Calculated properties

formula; space group; case; method; remark; result
the reaction AlH2(acac)* → AlH(acac)* + H* on Al/Cu-terminated θ-CuAl2(101); -; acac: acetylacetonate; rev-vdW-DF2; the surface itself rearranges; "aluminum-hydrogen distance in the activated complex (bond being broken) 1.92 Å; magnitude of the TS imaginary frequency with the slab atoms held fixed 116 1/cm; net Bader charge of the adsorbate at the transition state -1.20 e; ΔZPE‡ (forward) -0.04 eV"
alpha-quartz SiO2; -; Al_Si–S_O pair, charge 0, spin 1/2, about C1 symmetry, nucleus: Si with 3 O at 1.59 to 1.60 Å and 1 S at 2.12 Å, 2.12 Å from the atom with the most spin; HSE; the isotropic part lacks core polarization; "²⁹Si isotropic hf coupling (Axx + Ayy + Azz)/3 25.4 MHz; ²⁹Si anisotropic HFCC A_aniso (A∥ = A_iso + 2A_aniso) 0.53 MHz"
theta-Al2O3; -; Si_Al–Si_Al pair, charge -1, spin 1/2, on the Al site with 4 O at a mean 1.77 Å and the Al site with 6 O at a mean 1.93 Å, about Cs symmetry, nucleus: Al with 6 O at 1.82 to 2.05 Å, 4.78 Å from the atom with the most spin; PBEsol on HSE06 geometries; this charge is never the stable one; "²⁷Al quadrupolar coupling constant 4.92 MHz; spin density integrated over the atom's Voronoi cell 0.009 electrons"
activated complex for phosphorus diffusion into the (111) face of rhodium; -; areal density 1.8 P nm⁻², hop between the lowest-energy on-surface site and the lowest-energy site 2.15–4.3 Å beneath the surface; rev-vdW-DF2; the saddle leads to a state with a displaced host atom; "maximum relaxation distance of any host atom 1.93 Å; host strain energy E_strain 4.92 eV"
a-InGaZnO (In:Ga:Zn = 2:3:1); -; "Ga atom (neighbours O at 1.93, 2.01, 2.05, 2.09 and 2.28 Å; H at 1.54 Å; nearest metal Ga at 3.02 Å; 1.54 Å from the defect) at interstitial H (charge -1; as H on metal; nearest metals Ga at 1.5 Å, Ga at 2.5 Å, Ga at 2.7 Å, In at 2.9 Å and In at 3.2 Å)"; HSE06 ΔSCF on r²SCAN geometries; "not checked against measurements; a learned potential made the glass; usually not the lowest form at this charge; without the cell's charged background, about 0.2 eV higher per unit of positive charge"; core-electron binding energy shift ΔCEBE of Ga 2p from the Ga mean in the defect-free film -0.90 eV
a 5-atom Re cluster on bare C54-TiSi2(001); -; unreacted with the surface; GGA-PBEsol; "the same calculation in r2SCAN+rVV10 missed its lab check; rests on an intact structure that is metastable against reacting with the surface; the thin slab distorts; the surface is metastable, as it has a lower form"; energy change on going from the flat-lying to the heaped or upright form -0.91 eV
In-Ga-O in the amorphous phase (In:Ga at. ratio 1:5); -; O atom (neighbours Ga at 1.89 Å (which has 4 O), Ga at 1.92 Å (4 O), Ga at 1.94 Å (4 O)), defect-free, melt-quenched sample 4; r²SCAN ΔSCF; "not checked against measurements; a learned potential made the glass"; core-electron binding energy shift ΔCEBE of O 1s from the O mean in the defect-free film 0.95 eV
monoclinic HfO2(-111) hydroxylated to 2.3 bridged and 2.3 terminal OH groups/nm²; -; "C atom (in C12H29N3Ta; bonded to N and 3 C) of the adsorbed product of the step O-H* + Ta(NtBu)(NEt2)3 → O-Ta(NtBu)(NEt2)2* + HNEt2, 0.76 nm⁻² coverage"; r²SCAN+rVV10; the product may have lower forms; "C-N bond distance 1.50 Å; lower end of the C–C bond-length range 1.53 Å; longest C–C bond 1.55 Å; height h above the top non-H atom of the adsorbate-free slab 1.7 Å"
Ge-H bond oxidation by H2O2 with HF in aqueous solution, GeH2(GeH3)-H cluster model of germanium; -; one-step oxidation by 1 molar preassociated etchant with 3 added explicit waters; r²SCAN-D4/SMD//B3LYP-D4; this method missed its lab check; "ΔG of the reactant complex vs. separated reactants (25 °C) 23.6 kJ mol⁻¹; GTS − G_reactants (separated reactants) for forming Ge-O and H-O, breaking Ge-H and O-O and transferring H, at 25 °C 84.4 kJ mol⁻¹; ΔG(separated reactants → product complex) at 25 °C -341.6 kJ mol⁻¹"
diffusion of the Ge interstitial or interstitialcy along the Σ5 (310)[001] symmetric tilt grain boundary in diamond-cubic Si; -; charge 0; r²SCAN; "not checked against measurements; a filled level lies in the conduction band, so the defect's own charge may not be the cell's"; "ΔEm ([001]) 0.84 eV; excess migration barrier over bulk for the easiest direction 0.19 eV; migration barrier in the easiest direction minus the bulk's, plus the segregation energy -1.24 eV"
gaseous SnCl3(hfac); -; name: trichloro(hexafluoroacetylacetonato)tin; ωB97M-V//ωB97X-D3(BJ); -; "weight of C-centered 2p orbitals in the relaxed anion's excess-electron orbital 65 %; weight of O-centered 2p orbitals in the relaxed anion's excess-electron orbital 25 %; weight of F-centered 2p orbitals in the relaxed anion's excess-electron orbital 4 %; added-electron orbital character not attributable to occupied free-atom shells (geometry-optimized anion) 4 %; √⟨r²⟩ of the excess-electron orbital at the anion's equilibrium structure 1.9 Å"
monoclinic ZrO2; P21/c; Ga_Zr–Nb_Zr pair, charge -1, spin 1/2, about C1 symmetry, nucleus: Nb with 7 O at 1.99 to 2.28 Å, part of the defect and with the most spin; PBEsol on HSE06 geometries; "transition-metal guests' couplings missed their lab check; the orbital term is left out, and may be large"; dipolar ⁹³Nb hyperfine coupling T (A∥ = A_iso + 2T) 92.7 MHz
tetragonal (P42/nmc) phase of Hf0.25Zr0.75O2 doped with Ca on 6.25% of cation sites, with 3.12% of the O sites vacant for charge compensation; -; stress-free, Zr23Hf7Ca2O62 SQS supercell, one configuration; LDA; "the same calculation in r2SCAN+rVV10 missed its lab check; the tetragonal cell is distorted, and is tetragonal only on average"; energy above the polar orthorhombic phase (Pca2_1) -36.1 meV per formula unit
Ga-Zn-O in the amorphous phase (Ga:Zn at. ratio 5:1); -; "O atom (bonded to 3 Ga; 3.16 Å from the defect) at an O vacancy holding one H (charge -1; as H on metal; the missing O was bonded to 2 Ga and 2 Zn; nearest metals Zn at 1.6 Å, Ga at 1.8 Å, Ga at 2.1 Å, Zn at 2.2 Å and Ga at 3.2 Å)"; r²SCAN; "not checked against measurements; a learned potential made the glass; metals trap two of the electrons; without the cell's charged background, about 0.2 eV higher per unit of positive charge; with the core hole its sign may differ"; "ΔEB(O 1s, initial state) with respect to the pristine-film O average 0.31 eV; O 1s BE shift (initial state only, same atom, defective minus pristine) -0.02 eV"
Ru(0001) + 4.0 I nm⁻² (terrace); -; etch step *RuI + *I → RuI2(g) (the Ru is an adatom, and takes I from the terrace), surface unit cell of 1.01 nm²; r²SCAN+rVV10; "not checked against measurements; the open-shell product is less sure"; "ΔE to the separated products 5.53 eV; energy to desorb the gaseous product 5.34 eV; E_des (from the most stable adsorbed form found) 5.86 eV"
NiSi2 (nickel silicide); Fm-3m; vacancy-assisted Hf migration, Ni sublattice, paired with V_Ni, rich limits at the elemental references or the onset of spontaneous vacancy formation, other compounds not considered; PBEsol on r²SCAN geometries; "the same calculation in r2SCAN missed its lab check; diffusion in real samples may be far faster"; "Q with thermal equilibrium vacancies (Ni-rich limit) 3.83 eV; Q with thermal equilibrium vacancies (Si-rich limit) 2.47 eV"
tin-doped cubic BN (space group F-43m), 6.25% B-site substitution, 5.3×10²¹ cm⁻³; -; without spin-orbit coupling, periodic arrangement of neutral dopant atoms, undoped bulk r2SCAN cell dimensions; TASK on r²SCAN geometries; the same calculation in HSE06 missed its lab check; "optical effective mass of the undoped host in the rigid-band approximation at the same electron concentration 0.456 m₀; unscreened ħω_p (undoped host, rigid bands, same electron concentration) 4.01 eV"
reaction Hf(HCl)(NH2)Cp2Cl* → Hf(NH2)Cp2Cl* + HCl* on Hf/N-terminated HfN(100); -; -; harmonic transition-state theory on RPBE//rev-vdW-DF2; "an adsorbate's ring lies on the surface, and has nearly left its metal; only an estimate, as no saddle converged; a reactant or product has no intact minimum; further bonds break past the saddle"; "log10 of the rate constant of the forward reaction in s⁻¹ at 200 °C 13.0; log10 of the rate constant of the forward reaction in s⁻¹ at 300 °C 13.1; log10 of the rate constant of the forward reaction in s⁻¹ at 400 °C 13.0"
ZrC; Fm-3m; Os on C's site; r²SCAN; not checked against measurements; heat of solution of osmium (references: bulk Os, diamond-phase carbon) 7.31 eV
thermal ALD of Ir on Ir(111) from Ir(CH2CHCH2)(CO)3, then O3; -; doses: 10 Pa for 2 s then 100 Pa for 10 s, with 5 s purges; a mean-field microkinetic model on r²SCAN+rVV10//rev-vdW-DF2 (worse than guessing on published processes); "this model missed its lab check; the model has no sink for the precursor's carbon, so any that stays limits growth; saturation is unsure, as dense layers rebuild the surface; self-limited growth; growth that counts as self-limited may still rise with the dose"; net Ir atom uptake per ALD cycle at 300 °C 12 atoms/nm²
h-BN; P63/mmc; N on B's site next to a vacancy of B, at the measured lattice, charge +1, spin 1, about C2v symmetry, nucleus: B with 3 N at 1.47 to 1.48 Å, 2.46 Å from the atom with the most spin; HSE; -; "e²qQ/h for ¹¹B 3.22 MHz; EFG asymmetry (Vxx − Vyy)/Vzz 0.17; spin density integrated over the atom's Voronoi cell 0.060 electrons; s-projected spin magnetization within the atom's PAW sphere 0.001 electrons; integrated p spin density inside the atomic PAW sphere 0.030 electrons"
CH3OH(a) → CH2OH(a) + H(a) on the Mo(321) surface with a preadsorbed bromine density of 6.3 atoms/nm²; -; 1.11 nm² surface supercell; optB88-vdW//rev-vdW-DF2; "the same calculation in rev-vdW-DF2 missed its lab check on clean surfaces' barriers; the layer rearranges into a higher form than its reference, and a lower one may exist"; "energy barrier for the surface reaction from the adsorbed initial state 1.14 eV; Ea of the reverse step, with the products adsorbed apart as the reference 0.96 eV; TS energy shift, covered minus clean surface, gas-referenced 0.63 eV"
one adsorbed Ge atom on an Ni(111) substrate; -; -; RPBE; -; "dTS(ad–Ni), shortest, lowest-barrier hop 2.29 Å; saddle-point height over the outermost atom of the clean surface, lowest-energy hopping path 1.85 Å; q_Bader at the saddle point of the easiest hop 0.26 e; unsigned Hirshfeld spin moment of the adatom in the transition state for the easiest hop 0.11 Bohr magnetons"
GaN (gallium nitride); P63mc; substitutional S on the N site at a perfect basal ⟨a⟩ screw dislocation, Burgers vector 1/3⟨11-20⟩, line along ⟨11-20⟩, core structure: shuffle set, in the middle of a six-membered ring, one defect per 12.7 Å of line; HSE06 on r²SCAN geometries; the same calculation in r2SCAN missed its lab check in Si; "dislocation binding energy for a Fermi level 0.16 eV above the valence band maximum, positive if attractive 0.98 eV; dislocation binding energy for a Fermi level 2.98 eV above the valence band maximum, positive if attractive 0.98 eV"